Formula  Space group  Case  Functional  Remark  Result
Cu  Fm-3m  P-S pair (P on Cu's site and S on Cu's site), 108-site supercell, 4.44 Å apart, on lattice sites 4.37 Å apart, sharing 2 host neighbours  PBEsol on rescaled r²SCAN geometries  the same calculation in r2SCAN missed its lab check on indium's pairs in Cu and Ag  binding energy (positive if they attract) -0.052 eV
ring-C6 adsorbed on Ru(0001)  -  ring-C6: a ring of bare carbon atoms  RPBE//rev-vdW-DF2  the same calculation in rev-vdW-DF2 missed its lab check  formation energy (against CH4(g) and H2(g)) 11.55 eV
the reaction Rh(C2H5)Cl2* + H* → RhCl2* + C2H6* on Rh(111)  -  -  rev-vdW-DF2  this method puts whole depositions too far uphill  reaction energy (each species adsorbed separately) -0.05 eV
gaseous CHBr2  -  name: dibromomethyl radical  ωB97M-V//ωB97X-D3(BJ)  -  C 2p share of the extra electron's orbital in the relaxed anion 49 %; Br 4p share of the extra electron's orbital in the relaxed anion 30 %; C 2s share of the extra electron's orbital in the relaxed anion 17 %; root-mean-square radius of the extra electron's orbital in the relaxed anion 1.8 Å
HF adsorbed on fluorinated α-Al2O3(0001), with 15.3 bridging F per nm²  -  coverage 0.73 per nm², intact  ωB97M-V//r²SCAN+rVV10  not checked against measurements  adsorption energy (negative if bound) -0.13 eV
monoclinic (P21/c) Hf0.5Zr0.5O2 with Ti on 25% of the cation sites  -  stress-free, one quasi-random Hf12Zr12Ti8O64 cell  r²SCAN+rVV10  -  effective coordination number of Ti 5.9; mean bond length of Ti 2.004 Å; effective coordination number of Hf 6.7; mean bond length of Hf 2.118 Å; effective coordination number of Zr 6.7; mean bond length of Zr 2.129 Å
gas-phase protolysis Mo(CH2CHCH2)Cp(CO)2 + HI → Mo(CH2CHCH2)I(CO)2 + CpH  -  -  ωB97X-D3(BJ)  -  transition-state entropy at 298 K and 1 bar (relative to the separated reactants, singlet path) -149.1 J/(mol K); zero-point contribution to the transition-state enthalpy (relative to the separated reactants, singlet path) 2.0 kJ/mol
5-layer stack of MoS2 in AbA BcB CaC BcB CbC stacking  -  stacking sequence read from the bottom up, capital letters denote anions  LDA  not checked against measurements  calculated band gap 0.80 eV
amorphous InGaZnO_x (In/Ga/Zn molar ratio 2/2/1)  -  Ga atom (neighbours O at 1.85, 1.88, 1.91 and 2.01 Å; H at 1.63 Å; nearest metal In at 2.98 Å; 1.63 Å from the defect) at interstitial H (charge -1; as H on metal; nearest metals Ga at 1.6 Å, In at 1.9 Å, Ga at 2.7 Å, Zn at 3.1 Å and Ga at 3.2 Å)  LAK ΔSCF on r²SCAN geometries  not checked against measurements; a learned potential made the glass; usually not the lowest form at this charge; without the cell's charged background, about 0.2 eV higher per unit of positive charge  core-level Ga 2p binding-energy shift (relative to its element's mean in the defect-free film) -0.43 eV
gas-phase reaction Al(N(CH3)2)2(dmap) → Al(N(CH3)2)2 + dmap  -  dmap: 1-dimethylamino-2-propoxide  ωB97M(2)//PBE0-D3(BJ)  not checked against measurements  reaction enthalpy at 298 K 571.2 kJ/mol
transition state of the gas-phase protolysis Pt(MeCp)(CH3)3 + CH3OH → Pt(CH3O)(CH3)3 + MeCpH  -  singlet path; MeCpH: 1-methylcyclopentadiene  ωB97X-D3(BJ)  -  Pt-C distance (breaking bond) 2.41 Å; Pt-C Mayer bond order (breaking bond) 0.61; H-O distance (breaking bond) 1.43 Å; H-O Mayer bond order (breaking bond) 0.23; Pt-O distance (forming bond) 2.11 Å; Pt-O Mayer bond order (forming bond) 0.41
CoCp(CO)2 adsorbed on bare Ni(111)  -  undissociated, 1.20 molecules/nm²  rev-vdW-DF2  the same calculation in r2SCAN+rVV10 missed its lab check  adsorption energy (negative if bound) -2.50 eV
a bilayer of α-In2Se3-type Ga2Se3 (fourfold side up) on α-In2Se3-type Ga2Se3 (fourfold side down) in AbBcA AcBbA stacking  -  sites lettered from the bottom, anions in capitals  rev-vdW-DF2  not checked against measurements; sensitive to the choice of valence shells  energy relative to AbBcA BaCcB stacking 85.18 meV per unit cell; interlayer spacing between the facing atomic planes 3.835 Å
tetragonal (P42/nmc) ZrO<sub>2</sub>:Sb with Sb at a cation-site fraction of 12.5% and compensating V_O at an O-site fraction of 3.12%  -  unstressed, disorder represented by a single Zr<sub>28</sub>Sb<sub>4</sub>O<sub>62</sub> quasirandom cell  r²SCAN+rVV10  the tetragonal cell is distorted, and is tetragonal only on average  mean Bader charge of Sb 2.00 e; mean Bader charge of Zr 2.69 e; mean Bader charge of O -1.34 e
carbon-doped oxide (SiCOH) with one CH3 per Si (amorphous Si<sub>22</sub>C<sub>22</sub>O<sub>33</sub>H<sub>66</sub> model)  -  reaction Si-CH3 + NH3 → Si-NH2 + CH4 of one molecule with one Si-CH3 bond, one typical bond, r = 1.84 Å, θ(Si–C–X) = 109°/111°/113°, nearest neighbors of attacked Si: 3 O and 1 C, of leaving C: 3 H and 1 Si  PBE0-D3(BJ) on r²SCAN+rVV10 geometries  the glass is a bond-switching model  calculated gap of the cell at Γ (before the molecule comes) 7.66 eV; calculated gap of the cell at Γ (with the molecule beside it, before it reacts) 7.30 eV; calculated gap of the cell at Γ (at the transition state) 5.53 eV; calculated gap of the cell at Γ (in the product) 7.33 eV
zinc-blende InP  F-43m  Ca on In's site, charge -1, no free-carrier scattering, 1e20 defects/cm³  PBEsol (partly with r²SCAN force constants) + T-matrix and Boltzmann transport  the same calculation in r2SCAN missed its lab check on dopants that give free carriers; the defect's scattering is probably a little low  reduction of the lattice thermal conductivity at 300 K 65 %; added thermal resistivity at 300 K 37 m K/kW
α-cristobalite SiO2(101) with 4.9 single silanols per nm²  -  etch step (*O)3SiBr + HF(g) + H2O(g) → (*O)2SiBrF + *OH + H2O(g) (HF breaking the Si-O back bond, with H2O as the proton's relay), 1.63 nm² cell  RPBE//r²SCAN+rVV10  r2SCAN+rVV10 missed its lab check on barriers; a better way to the gas may need less  overall barrier (largest rise from any state to a later one, desorption included) 2.03 eV
gaseous HfCpH2  -  name: (cyclopentadienyl)dihydridohafnium  CCSD(T)//ωB97X-D3(BJ)  not checked against measurements  vertical ionization energy 6.64 eV; adiabatic ionization energy 6.37 eV; vertical electron affinity 0.40 eV
Be-doped rock-salt MgO (4 Be replacing Mg in 16 formula units)  -  (111) film in coherent epitaxy on VN, one quasi-random atomic arrangement of symmetry P1  HSE06 on r²SCAN+rVV10 geometries  not checked against measurements; for one orientation of the dopants  calculated band gap 6.48 eV
3C-SiC  -  substitutional arsenic impurity at the silicon site, charge +1, defect conc. 1E20 cm-3, w/o free-carrier scattering  r²SCAN + T-matrix and Boltzmann transport  this method missed its lab check on dopants that give free carriers; the defect's scattering is probably a little low  mean phonon-defect scattering rate from the force-constant change alone (2 THz) 0.0027 ns⁻¹; mean phonon-defect scattering rate from the force-constant change alone (3 THz) 0.019 ns⁻¹; mean phonon-defect scattering rate from the force-constant change alone (4 THz) 0.075 ns⁻¹; mean phonon-defect scattering rate from the force-constant change alone (6 THz) 0.44 ns⁻¹; mean phonon-defect scattering rate from the force-constant change alone (8 THz) 1.9 ns⁻¹; mean phonon-defect scattering rate from the force-constant change alone (12 THz) 4.3 ns⁻¹
otherwise H-covered Si(001) with a (2×1) reconstruction  -  reaction SnH4(g) → SnH3* + H* (dissociative adsorption) at the two atoms of one dimer (bare Si and bare Si), 2.36 nm² supercell  transition-state theory on HSE06-D3(BJ)//r²SCAN+rVV10 with a ωB97M-V cluster correction  r2SCAN+rVV10 missed its lab check on barriers; a lower path may exist  log10 of the rate of crossing the barrier in s⁻¹ (from the gas at 1 Torr, per free site, 1000 °C) 4.4
R3m InGaZnO<sub>4</sub> with Ti substituted for 6.25% of the In atoms (7.7×10²⁰ cm⁻³)  -  Ga/Zn layer-ordered crystal, periodic neutral dopants, pristine r2SCAN cell, no SOC  LAK on r²SCAN geometries  the same calculation in HSE06 missed its lab check; dopant states pin the Fermi level, so the carrier count is an estimate  calculated change in the band gap on doping (between the host-like band edges) 0.019 eV
reaction O2* → 2 O* on Sc/Si-terminated ScSi(010) (axes c < a < b)  -  -  RPBE//rev-vdW-DF2  not checked against measurements; the program warned about an electronic state  reaction energy (each species adsorbed separately) -3.91 eV
TiO<sub>2</sub> in its rutile form  -  (100) film at -1% biaxial strain, space group Pnnm  r²SCAN+rVV10  not checked against measurements  strain energy relative to the stress-free cell 6.3 meV per formula unit; mean in-plane stress (positive if tensile) -3.3 GPa
trigonal Ta<sub>2</sub>N (tantalum nitride)  P-3m1  Al randomly substituted for Ta, 9% of Ta sites, equivalent to 6.1 per 100 total lattice sites  GGA-PBEsol  -  density 14.8 g/cm³; volume change from the perfect crystal with as many sites (uncertain by 0.5 points or more) -1.6 %
N_O in amorphous In-Ga-Zn-O (In:Ga:Zn = 1:3:2)  -  on a threefold-coordinated O site with Ga (1.82, 1.88 Å) and Zn (1.94 Å) neighbors in the pristine host  r²SCAN  a learned potential made the glass; not checked against measurements, and a related check on crystals missed; one site in one model  transition level above valence band (+1/-1) 0.66 eV
clean TiN(100)  -  reaction WCl5 → WCl4* + Cl*, 1.16 nm² supercell, gas pressure 10 Pa  transition-state theory on rev-vdW-DF2//r²SCAN+rVV10  this method missed its lab check on sticking probabilities; its electronic state is in doubt; the product can fall back, so it assumes a further step that takes 1 s  log10 of the net rate per site in s⁻¹, ignoring competing reactions (150 °C) 1.2; log10 of the net rate per site in s⁻¹, ignoring competing reactions (250 °C) 1.1; log10 of the net rate per site in s⁻¹, ignoring competing reactions (350 °C) 1.0; log10 of the net rate per site in s⁻¹, ignoring competing reactions (450 °C) 0.9
N on O's site in amorphous In-Zn oxide (In:Zn = 2:1)  -  at an O site originally bonded to Zn at 2.09 Å, In at 2.15 Å, In at 2.17 Å, In at 2.21 Å, Fermi level at the conduction band minimum, against ½N2 and ½O2  r²SCAN  a learned potential made the glass; not checked against measurements, and a related check on crystals missed; one site in one model  formation energy (charge +1) 4.72 eV
shorted metal-ferroelectric-metal structure of Pca2_1 Hf<sub>0.5</sub>Zr<sub>0.5</sub>O<sub>2</sub>(001) with W(110) as top and bottom electrodes  -  8 cation planes thick, ordered alloy, bcc W strained to fit the film, abrupt single-domain model, polarization counted from cubic fluorite, with 1/2 O removed for each outermost cation at its top interface  RPBE on r²SCAN+rVV10 geometries  not checked against measurements; such voltages were far off in lab checks, mostly with the wrong sign  built-in voltage (top electron barrier minus bottom, at zero displacement field) -0.36 V
bulk bcc V  -  at zero stress  r²SCAN+rVV10  not checked against measurements  lattice constant a 2.979 Å
clean (10-10) surface of GaN  -  neutral O atom on N's site, 1.32 nm² supercell  rev-vdW-DF2//r²SCAN+rVV10  r2SCAN+rVV10 missed its lab check; the reference has a trapped carrier, so it depends on that one's depth  segregation energy from the sixth atomic layer to the top atomic layer (negative if favourable) -1.64 eV; segregation energy from the sixth atomic layer to the second atomic layer (negative if favourable) -0.44 eV; segregation energy from the sixth atomic layer to the fourth atomic layer (negative if favourable) -0.16 eV
the gas-phase dissociation InCl2(OH2) → InCl2 + H2O  -  -  PBE0-D3(BJ)//ωB97X-D3(BJ)  not checked against measurements  bond dissociation energy at 0 K 0.59 eV